Computed values

When K$_{8}$SrTe$_{6}$ (potassium strontium telluride) [#121] is calculated with r²SCAN+rVV10, the reflectivity (450 nm) is 14 %, the reflectivity (550 nm) is 10 %, the reflectivity (633 nm) is 10 % and the reflectivity (650 nm) is 13 %.